NiAl in Pm-3m, #221, freestanding 1.07 nm (111) film, 13-atomic-layer slab, Al termination on both surfaces, ordered Cl overlayer adsorbed on the upper one at a coverage of 7.1 atoms/nm²
functional: RPBE on rescaled r2SCAN geometries
remark: not checked against measurements
adsorption energy per Cl atom (against ½ Cl2, negative if bound, without zero-point energy): -2.14 eV